Calculated properties

Calculations on orthorhombic BiCa$_2$MgSb (#36) with r²SCAN+rVV10 yield an average phonon frequency of the Ca atoms of 149 cm^-1, an average phonon frequency of the Mg atoms of 220 cm^-1, an average phonon frequency of the Bi atoms of 69 cm^-1 and an average phonon frequency of the Sb atoms of 104 cm^-1.
With r²SCAN, we obtain for trigonal Al$_2$O$_7$Rb$_2$Sb$_2$ (#164) (600 K) a median heat-carrier MFP of 8.9 nm, a thermal-conductivity-weighted median phonon group velocity of 2.4 km/s and a median lifetime of heat-carrying phonons of 3.7 ps.
Calculations on cubic AlLa$_6$Mg$_{22}$ (#225) with r²SCAN yield a La RMS displacement per axis at 0 K of 0.045 angstrom, a Mg RMS displacement per axis at 0 K of 0.064 angstrom and an Al RMS displacement per axis at 0 K of 0.069 angstrom.
Calculations on cubic AlMnPtTi (#216) (600 K) with r²SCAN yield a lattice thermal conductivity of 8.4 W/mK, a κ$_{lat}$ without phonon-isotope scattering of 8.5 W/mK, a lattice thermal conductivity at a crystallite size of 100 nm of 5.7 W/mK, a lattice component of thermal diffusivity of 2.8 mm²/s, an isochoric heat capacity per unit volume of 2.96 MJ/(m³ K) and a mode-heat-capacity-weighted average anharmonic linewidth as a percentage of frequency of 0.95.